HSE06-D3(BJ) on r2SCAN+rVV10 geometries predicts that the system of one C atom and a single unsupported 1H-WS2 sheet without defects (permeation TS) (remark: the top is a crossing of two spin states, not a saddle) has a magnitude of the strongest oppositely oriented atomic moment, PAW-sphere integration of 0.18 μ_B, a max. local moment magnitude (PAW sphere) of 0.18 μ_B and a theoretical E_gap(Γ) for a sheet supercell of 81 atoms of 0.94 eV.